DFT results

Sc₅GaN₆ (C2/m), +1% biaxial strain parallel to (001) by PBEsol => direction-averaged hole mass mh (harmonic mean) 0.408 m0, energy relative to the unstrained structure 3.147 meV atom⁻¹, average in-plane stress (tensile positive) 4.713 GPa